Within r2SCAN+rVV10, monoclinic C<sub>16</sub>H<sub>14</sub>N<sub>2</sub>O<sub>4</sub>Pb in C2/c is found to have a mean net atomic charge of N from Bader analysis of -1.32 e, a mean net atomic charge of H from Bader analysis of 0.07 e, a mean net atomic charge of Pb from Bader analysis of 1.44 e, a mean net atomic charge of C from Bader analysis of 0.34 e and a mean net atomic charge of O from Bader analysis of -1.28 e.

monoclinic C<sub>4</sub>H<sub>14</sub>CdCl<sub>2</sub>N<sub>2</sub>O<sub>5</sub>S in P2<sub>1</sub> was studied in r2SCAN+rVV10, where its mean net atomic charge of N from Bader analysis equals -1.14 e, its mean net atomic charge of H from Bader analysis equals 0.29 e, its mean net atomic charge of Cd from Bader analysis equals 1.30 e, its mean net atomic charge of C from Bader analysis equals 0.28 e, its mean net atomic charge of O from Bader analysis equals -1.38 e and its mean net atomic charge of S from Bader analysis equals 4.05 e.

monoclinic SrCuMnS<sub>3</sub> in P2<sub>1</sub>/m was studied in DFT-r2SCAN, where its Cu 3d orbital occupancy per atom equals 9.6, its Cu 3d-band center vs. E<sub>F</sub> (occupied states) equals -2.38 eV, its Mn 3d orbital occupancy per atom equals 5.3, its Mn 3d-band center vs. E<sub>F</sub> (occupied states) equals -3.34 eV, its S 3p orbital occupancy per atom equals 5.1 and its S 3p-band center vs. E<sub>F</sub> (occupied states) equals -3.19 eV.

monoclinic Ag<sub>2</sub>Ni<sub>2</sub>PtO<sub>6</sub> in C2/m was studied in r2SCAN+U, where its formation energy from the elements equals -0.70 eV/atom.